Simulation summary

We ran r2SCAN on the Ta-Co-Ru compound Ta2Co3Ru [R-3m] (remark: doubtful: it includes the strain energy of another functional's geometry) and found that its ΔE_mix vs. Fd-3m TaCo2 and Fd-3m TaRu2 is -33.52 meV per atom.